Calculated properties

We ran r2SCAN with HSE06 band edges on an As_P center in ZnSiAsP (space group I212121, No. 24) (in the growth regime where the defect forms most readily) and found that its ΔEf(q = 0) with the Fermi energy at the VBM is 0.03 eV.